Calculated properties

Q: What does MACE-MPA-0 (machine-learned potential) give for a neutral Ta vacancy in Ta2Mo2C3 [P-1] (28-atom cell, from the pure elements)?
A: The defect formation enthalpy ΔHf is 4.1 eV.

Q: What does r2SCAN give for a neutral yttrium vacancy (site 1 of 2) in Ga12AgY3 [#123] (32-atom cell, from the pure elements)?
A: The defect formation enthalpy ΔHf is 3.2 eV.

Q: What does HSE06 give for a neutral Si vacancy (site 2 of 3) in Ca2TiPt3Si4 [P-4m2] (40-atom cell, from the pure elements) (remark: doubtful: it includes the strain energy of another functional's geometry)?
A: The defect formation enthalpy ΔHf is 1.4 eV.

Q: What does HSE06 give for a neutral N interstitial in Hf6NbC7 [R-3m] (42-atom cell, from the pure elements) (remark: doubtful: it includes the strain energy of another functional's geometry)?
A: The defect formation enthalpy ΔHf is 3.3 eV.

Q: What does PBEsol give for a neutral zirconium vacancy in Nb2Zr2C3 [#166] (28-atom cell, from the pure elements)?
A: The defect formation enthalpy ΔHf is 4.0 eV.

Q: What does LDA give for neutral oxygen in an interstitial position in MoVTi6C4 [#160] (24-atom cell, from the pure elements) (remark: doubtful: it includes the strain energy of another functional's geometry)?
A: The defect formation enthalpy ΔHf is -6.7 eV.

Task: estimate the HSE06 result for a neutral La interstitial in La2Pt6Pd2P [Cm] (33-atom cell, from the pure elements) (remark: doubtful: it includes the strain energy of another functional's geometry).
Answer: defect formation enthalpy ΔHf 1.5 eV

Q: What does PBEsol give for a neutral native tellurium interstitial in Zn8SSeTe6 [#25] (32-atom cell, from the pure elements)?
A: The defect formation enthalpy ΔHf is 1.9 eV.